Computed values

We ran r²SCAN on the (11-20) face of wurtzite magnesium telluride and found that its surface formation energy is 0.35 J m⁻².
We ran r²SCAN+U on ZnV3O8 (space group C2/c) and found that its bulk modulus is 118 GPa.
We ran the study of a defect (r²SCAN, against HSE06's band edges) on Cu at an interstitial site (Cu_i) in Sr6ZrO8 (space group Fm-3m, No. 225) and found that its formation energy of the defect with the Fermi level at mid-gap, under growth conditions that favour it is 1.49 eV and its mid-gap formation enthalpy ΔHf of the Cu interstitial (Δμ_Cu = 0 relative to the element) is 1.49 eV.
When Y11W12SbO48 (space group Cm, No. 8) is calculated with r²SCAN+U, the density is 7.19 g/cc and the formation energy with respect to competing phases is 91 meV/atom.
We ran r²SCAN on spinel LiTi2O4 (space group Fd-3m) (remark: the magnetic order is undecided) and found that its maximum on-site magnetic moment is 0.20 Bohr magnetons, its volume magnetization μ0M is 0.09 T, its magnitude of the spin polarization at the Fermi level is 23 % and its energy of the lowest non-ferromagnetic order relative to the ferromagnetic state is 4 meV per magnetic atom.
When the (0001) face of Bi2Cu4Sc3O6 (space group P-3m1, No. 164) is calculated with r²SCAN, the surface formation energy is 0.08 J m⁻².
When Lu5W2N5 (space group I4/mmm) (compare: mixture) is calculated with DFT-LDA, the V0 (LDA) is 13.17 Å³ per atom and the LDA formation energy is -1.739 eV per atom.
When LaCoGe3 (space group I4mm, No. 107) is calculated with r²SCAN, the elastic shear modulus is 60 GPa and the elastic modulus is 150 GPa.